Simulation summary

Task: estimate the MACE-MPA-0 (machine-learned potential) result for LaIrFeB2 (space group I-4m2).
Answer: c44 43.48 GPa, Hill-averaged Poisson ratio 0.260, polycrystalline longitudinal sound velocity 4.534 km s⁻¹, transverse sound velocity vt of the polycrystalline aggregate 2.581 km s⁻¹ and Debye temperature from elastic wave velocities 349.0 K